## ScTaRu2 (space group Fm-3m), (110) surface, 8.9 Å film
PET-MAD-S 1.6 (machine-learned potential) results
surface energy σ: 2.5 J/m2

## tetragonal PbO, tin substituting for lead, 1 in 16
DFT-LDA results
remark: doubtful: it includes the strain energy of another functional's geometry
substitution energy: -0.5 eV

## YSc4N5(110) slab (space group I4/m, no. 87), 15.3 Å film
DFT (PBEsol) results
theoretical smallest valence-to-conduction band gap at the same k-point: 0.288 eV

## ordered PtS0.5SeTe0.5(010) slab (space group Cm, no. 8), 5.7 Å film
DFT (PBE) results
work function φ: 5.2 eV